Simulation summary

harmonic transition-state theory on RPBE//rev-vdW-DF2 gives RhCl(CO)2* → RhCl(CO)* + CO* on Rh(111) precovered with 15.9 Zn atoms/nm² (lateral cell area: 1.01 nm²) (remark: may be too fast, as any rise to the separated fragments isn't counted) a log10 of the reaction probability per collision from the gas (300 °C) of -5.4.
harmonic transition-state theory on RPBE//rev-vdW-DF2 gives SiH3N(CH3)2* dissociation into SiH2N(CH3)2* and H* on Si-terminated NbSi2(10-12) with 6.5 preadsorbed Br atoms per nm² (lateral cell area: 1.53 nm²) (remark: the surface itself rearranges; the layer rearranges into a higher form than its reference, and a lower one may exist; getting through the layer probably has a higher barrier; may be too fast, as any rise to the separated fragments isn't counted) a log10 of the reaction probability per collision from the gas (300 °C, if the layer doesn't block it) of -23.3.
harmonic transition-state theory on optB88-vdW//rev-vdW-DF2 predicts that the reaction Co(CO)3(NO)* → Co(CO)3* + NO* on Co/Si-terminated CoSi(100) precovered with 12.8 H per nm² (1.17 nm² cell) (remark: the same calculation in rev-vdW-DF2 missed its lab check on clean surfaces' barriers; the layer rearranges into a higher form than its reference, and a lower one may exist; only an estimate, as no saddle converged; may be too fast, as any rise to the separated fragments isn't counted; further bonds break past the saddle) has a log10 of the reaction probability per collision from the gas (300 °C, if the layer doesn't block it) of -7.0.
harmonic transition-state theory on rev-vdW-DF2 predicts that the elementary reaction SiH3CH3* → SiH2CH3* + H* on the Si-terminated (111) surface of C54-phase TiSi2 at a preadsorbed Br coverage of 8.8 nm⁻² (lateral cell area: 1.36 nm²) (remark: this method missed its lab check on clean surfaces' barriers; the layer has a lower arrangement that the search missed; the surface itself rearranges; the search may have missed a lower arrangement of the layer; may include a further rebuilding of the surface; the layer is metastable) has a log10 of the reaction probability per collision from the gas (300 °C, if the layer doesn't block it) of -9.8.
harmonic transition-state theory on rev-vdW-DF2 gives MoI4* → MoI3* + I* on Mo(110) already carrying 7.1 × 10¹⁴ CH3/cm² (lateral cell area: 1.12 nm²) (remark: this method missed its lab check on clean surfaces' barriers; the layer rearranges into a higher form than its reference, and a lower one may exist; may be too fast, as any rise to the separated fragments isn't counted) a log10 of the reaction probability per collision from the gas (300 °C, if the layer doesn't block it) of -1.2.
harmonic transition-state theory on rev-vdW-DF2 gives the dissociation of adsorbed WCl6 into adsorbed WCl5 and Cl on W-covered, Si-terminated tetragonal WSi2(112) (18.5 W nm⁻²) (lateral cell area: 1.24 nm²) (remark: this method missed its lab check on clean surfaces' barriers; the layer is metastable; only an estimate, as no saddle converged) a log10 of the reaction probability per collision from the gas (300 °C) of 0.0.
harmonic transition-state theory on r2SCAN+rVV10//rev-vdW-DF2 predicts that the reaction SiH4* → SiH3* + H* on Si-terminated PtSi(011) (axes b < a < c) precovered with 10.1 F per nm² (1.58 nm² cell) (remark: the same calculation in rev-vdW-DF2 missed its lab check on clean surfaces' barriers; the layer has a lower arrangement that the search missed; the surface itself rearranges; counts from the reactant's rearranged layer; the top may be too high, as its layer is in a higher form than the reactant's; may include a further rebuilding of the surface; the barrier may be too low, as DFT didn't follow the whole path) has a log10 of the reaction probability per collision from the gas (300 °C, if the layer doesn't block it) of -9.3.
harmonic transition-state theory on rev-vdW-DF2 predicts that the reaction NiCp(NO)* → Ni(cyclo[CCHCHCHCH])(NO)* + H* on Si-terminated NiSi2(111) precovered with 5.2 I per nm² (lateral cell area: 1.15 nm²) (remark: this method missed its lab check on clean surfaces' barriers; may be too fast, as any rise to the separated fragments isn't counted) has a log10 of the reaction probability per collision from the gas (300 °C, if the layer doesn't block it) of -8.0.